Calculated properties

With HSE06, we obtain for tetragonal Ba₂SrCaO₄ (barium strontium calcium oxide) (P4/mmm, no. 123) (remark: doubtful: two programs disagree under PBEsol) an enthalpy of mixing ΔH_mix from the Pm3̄m end members Sr₃CaO₄ and Ba₃CaO₄ of 29.28 meV per atom.